Calculated properties

* trigonal Au₂CuSn₃ (space group P3̄m1), -0.75% uniaxial deformation along [0001]: DFT-PBEsol average Poisson strain 0.216 %
* hcp Ni (space group P63/mmc), +0.8% uniaxial strain along [1-100]: DFT-PBEsol average Poisson strain -0.232 %
* trigonal HfSeTe (space group P3m1), +3% uniaxial deformation along [11̄00]: PBE+D3(BJ) average Poisson strain -0.543 %
* trigonal WMo₃S₄Se₄ (space group P3m1), +1.5% uniaxial deformation along [112̄0]: PBE+D3(BJ) average Poisson strain -0.277 %
* hexagonal V₃Fe₃Sn₂ (space group P6̄m2), +4.5% uniaxial deformation along [0001]: DFT-PBE average Poisson strain -1.127 %
* rhombohedral HfZrNi₂Sn₂ (space group R3m), +2% uniaxial deformation along [0001]: DFT (LDA) average Poisson strain -0.530 %
* rhombohedral HgGeSb₂ (space group R3m), +1.6% uniaxial deformation along [0001]: DFT-PBEsol average Poisson strain -0.505 %
* GaAlN2 (space group P3m1), +2% uniaxial strain along [0001]: DFT-PBEsol average Poisson strain -0.367 %
* rhombohedral Sn₄S₅Se₃ (space group R3m), -2.25% uniaxial deformation along [11̄00]: DFT-r2SCAN average Poisson strain 0.538 %
* h-BN (space group P63/mmc), +0.8% uniaxial strain along [1-100]: rev-vdW-DF2 average Poisson strain -0.067 %
* CrNbN2 (space group P4/mmm), -0.8% uniaxial strain along [001]: DFT-PBEsol average Poisson strain 0.117 %
* HfRhGe (space group P-62m), +1% uniaxial strain along [0001]: DFT-r2SCAN average Poisson strain -0.374 %
* trigonal Ta₂NbMoCo₈ (space group P3m1), +0.8% uniaxial deformation along [0001]: DFT-PBE average Poisson strain -0.220 %
* K10N3I (space group P-6m2), +2.4% uniaxial strain along [0001]: DFT-PBEsol average Poisson strain -0.402 %
* rhombohedral GeSb₂Se₂Te₂ (space group R3m), +1% uniaxial deformation along [112̄0]: rev-vdW-DF2 average Poisson strain -0.339 %
* tetragonal In₄Ga₂Sb₃As₃ (space group P4̄m2), +2% uniaxial deformation along [110]: DFT-PBE average Poisson strain -0.663 %